DFT results

According to r²SCAN+rVV10, FrCuHfSe₃ (P2₁/m, monoclinic) has a nearest neighbours (Cu–Se) of 2.43 Å, a nearest neighbours (Hf–Se) of 2.59 Å and a nearest neighbours (Fr–Se) of 3.60 Å.

According to DFT (r2SCAN), WRh2Pt (Amm2) has a nearest neighbours (W–Rh) of 2.69 Å and a nearest neighbours (Pt–Pt) of 2.72 Å.

At the DFT (r2SCAN) level, V₂Mo (I4/mmm, tetragonal) shows a nearest neighbours (V–Mo) of 2.62 Å.

According to DFT (r2SCAN), Sc₃Ru₃BP₂ (P6̄2m, hexagonal) has a nearest neighbours (Ru–B) of 2.31 Å, a nearest neighbours (Ru–P) of 2.56 Å and a nearest neighbours (Sc–B) of 2.58 Å.

According to DFT (r2SCAN), Fe₂Rh₅Zn (I4/mmm, tetragonal) has a nearest neighbours (Fe–Rh) of 2.56 Å, a nearest neighbours (Rh–Rh) of 2.70 Å and a nearest neighbours (Rh–Zn) of 2.70 Å.

According to DFT (r2SCAN), Ca₆MgGa (I4/mmm, tetragonal) has a nearest neighbours (Ca–Ga) of 3.28 Å, a nearest neighbours (Ca–Mg) of 3.28 Å and a nearest neighbours (Ca–Ca) of 3.73 Å.

According to DFT (r2SCAN), MnCo₂NiN (P4/mmm, tetragonal) has a nearest neighbours (Co–N) of 1.85 Å, a nearest neighbours (Mn–N) of 1.95 Å and a nearest neighbours (Mn–Ni) of 2.61 Å.

At the DFT (r2SCAN) level, K2NaInH6 (Fm-3m) shows a nearest neighbours (In–H) of 1.95 Å, a nearest neighbours (Na–H) of 2.25 Å and a nearest neighbours (K–H) of 2.97 Å.

At the DFT (r2SCAN) level, La₅MgZn₄ (P4/mmm, tetragonal) shows a nearest neighbours (La–Zn) of 3.19 Å and a nearest neighbours (La–Mg) of 3.48 Å.

According to DFT (r2SCAN), W₂RhIr₂B₅ (Imm2, orthorhombic) has a nearest neighbours (B–B) of 1.76 Å, a nearest neighbours (Rh–B) of 2.17 Å, a nearest neighbours (Ir–B) of 2.19 Å and a nearest neighbours (W–B) of 2.21 Å.

According to DFT (r2SCAN), LiSmGe₂ (Pnma, orthorhombic) has a nearest neighbours (Ge–Ge) of 2.50 Å, a nearest neighbours (Li–Ge) of 2.54 Å and a nearest neighbours (Sm–Ge) of 3.04 Å.

According to DFT (r2SCAN), NdMnSi (P4/nmm, tetragonal) has a nearest neighbours (Mn–Si) of 2.57 Å and a nearest neighbours (Nd–Si) of 3.08 Å.

At the DFT (r2SCAN) level, TiCrRhAl (F4̄3m, cubic) shows a nearest neighbours (Cr–Al) of 2.63 Å, a nearest neighbours (Ti–Cr) of 2.63 Å and a nearest neighbours (Ti–Rh) of 2.63 Å.

At the DFT (r2SCAN) level, TmNiC₂ (Amm2, orthorhombic) shows a nearest neighbours (C–C) of 1.37 Å, a nearest neighbours (Ni–C) of 1.91 Å and a nearest neighbours (Tm–C) of 2.58 Å.

At the DFT (r2SCAN) level, Zr₄MoIn₃ (P4/mmm, tetragonal) shows a nearest neighbours (Zr–Mo) of 2.84 Å and a nearest neighbours (Zr–In) of 3.09 Å.

At the r²SCAN+U+rVV10 level, RbCdTiCl₆ (Cc, monoclinic) shows a nearest neighbours (Ti–Cl) of 2.43 Å, a nearest neighbours (Cd–Cl) of 2.60 Å and a nearest neighbours (Rb–Cl) of 3.23 Å.